Computed values

Q: What does r²SCAN+rVV10 give for the reaction O-Sn(iPr)(NMe2)2* + H2O → O-Sn(iPr)(NMe2)(OH)* + HNMe2 (co-reactant's ligand exchange; following O-H* + Sn(iPr)(NMe2)3 → O-Sn(iPr)(NMe2)2* + HNMe2; the grafted Sn is bonded to one O of the surface) on OH-terminated α-cristobalite SiO₂(101) with 4.9 OH nm⁻² as single silanols (1.63 nm² surface cell) (remark: charges from the smooth valence density)?
A: The Bader charge on the reacting Sn atom in the transition state is 2.01 e and the Bader charge on the reacting N atom in the transition state is -1.24 e.